Li$_2$FeScO$_4$ in Imma, #74 / r²SCAN+U / D$_{calc}$: 3.84 g/cm³ / energy above the lowest-energy combination of other phases: 47 meV/atom
Li$_2$ZrS$_3$ in C2/m, #12 / r²SCAN+rVV10 / cell volume per atom: 17.8 A^3/atom
tau-boride Zr$_2$Co$_{21}$B$_6$ / r2SCAN / lowest antisite pair formation energy: 0.34 eV
BaNdGaO4 in P212121 / HSE06 (remark: without spin-orbit coupling) / HSE06 Fermi surface complexity factor for electrons: 0.9 / m$_e$* (HSE06, lightest direction): 0.52 m_e / largest principal electron effective mass (HSE06): 0.57 m_e / smallest HSE06 direct gap between the first and second conduction bands near the band edge: 0.02 eV / assured electron Fermi-surface complexity factor N$_v$*K* at the HSE06 level: 0.9 / assured conduction-band density of states effective mass at the HSE06 level: 0.52 m_e
NiB in Cmcm, (110) surface, no spin / r2SCAN / work function φ: 4.81 eV
galena (PbS), hydrogen interstitial / a hydrogen-like model (on r²SCAN+rVV10's band mass) (remark: a hydrogen-like estimate) / donor level below the CBM (HSE06): 0.00 eV / HSE06 trap depth of the deepest defect level, relative to the nearest band edge: 0.00 eV
CoGa$_2$ in P4/mmm, #123, (100) slab / RPBE / adsorption energy of atomic hydrogen at the GGA-RPBE level: -0.04 eV / adsorption energy of atomic sulfur at the GGA-RPBE level: -1.23 eV / difference in energy of adsorption (H minus S) at the GGA-RPBE level: 1.19 eV
Ni2NbBO6 in Pnma / r²SCAN+U / maximum atomic magnetic moment μ$_{max}$: 1.69 μB / saturation magnetic polarisation J$_s$: 0.00 T / energetic preference for ferromagnetism over the lowest-lying alternative ordering: -2 meV per magnetic atom
Al2S3 in R-3c / r²SCAN+rVV10 / magnetic moment per atom: 0.00 Bohr magnetons per atom
CdAs2 in I4122 / HSE06 / calculated minimum vertical gap between the valence and conduction bands: 1.50 eV / calculated band gap with SOC: 0.93 eV [experiment: band gap = 1.0 eV (tetragonal)]
MgCdTe$_2$ in P-4m2, #115 / r²SCANh / cell volume per atom: 34.5 A^3/atom
Sr$_2$V$_3$O$_9$ in Cc, #9 / r²SCAN+U / surface oxygen vacancy formation energy: 3.04 eV